Computed values

Calculations on gaseous Ti(NEt2)2 (name: bis(diethylamido)titanium) with G0W0@ωB97X-D3(BJ)//ωB97X-D3(BJ) (remark: not checked against measurements) yield an IE of occupied level 13, numbered from the top with degenerate levels merged of 15.2 eV, an IE of occupied level 14, numbered from the top with degenerate levels merged of 15.6 eV, an IE of occupied level 15, numbered from the top with degenerate levels merged of 15.9 eV, an IE of occupied level 16, numbered from the top with degenerate levels merged of 18.6 eV, an IE of occupied level 17, numbered from the top with degenerate levels merged of 20.4 eV and an IE of occupied level 18, numbered from the top with degenerate levels merged of 22.6 eV.